DFT results

SnGeSe2 in Cm by optPBE-vdW => mixing energy relative to GeSe and SnSe in the I4/m structure 7.058 meV/atom